Simulation summary

Q: What does PBEsol give for a neutral Si vacancy in ZnSiO3 in R32 (40-atom cell, from the pure elements)?
A: The defect formation enthalpy ΔH_f is 11.3 eV.

Task: estimate the PBEsol result for a neutral Co-on-Si antisite (site 1 of 2) in CoPtSi2 in Pmn21 (32-atom cell, from the pure elements).
Answer: defect formation enthalpy ΔH_f 2.8 eV

Task: estimate the PET-OMat-S (machine-learned potential) result for a neutral Se vacancy in zinc-blende ZnSe in F-43m (32-atom cell, Se-rich).
Answer: defect formation enthalpy ΔH_f 3.4 eV

Task: estimate the r²SCAN+D3(BJ) result for a neutral arsenic-on-indium antisite (next to 4 P) in tetragonal In3P2As in I-4m2 (30-atom supercell, referenced to the pure elements) (remark: doubtful: it includes the strain energy of another functional's geometry).
Answer: defect formation enthalpy ΔH_f 2.2 eV

Task: estimate the LDA result for a neutral zinc-site vacancy (site 1 of 3) in orthorhombic ordered Mg0.375Zn0.625O in Amm2 (32-atom supercell, referenced to the pure elements).
Answer: defect formation enthalpy ΔH_f 6.1 eV

Q: What does MACE-MPA-0+D3(BJ) (machine-learned potential) give for a neutral Hg interstitial in CdHg4S5 in I-4m2 (30-atom cell, from the pure elements)?
A: The defect formation enthalpy ΔH_f is 1.7 eV.

Task: estimate the SevenNet-0 (machine-learned potential) result for a neutral Ge vacancy in alpha-quartz GeO2 in P3221 (27-atom cell, O-rich).
Answer: defect formation enthalpy ΔH_f 6.8 eV

Task: estimate the r²SCAN+D3(BJ) result for a neutral bromine-site vacancy (next to 1 Ge) in monoclinic Cs2Ge2Br3I3 in Cm (30-atom supercell, referenced to the pure elements) (remark: doubtful: it includes the strain energy of another functional's geometry).
Answer: defect formation enthalpy ΔH_f 3.3 eV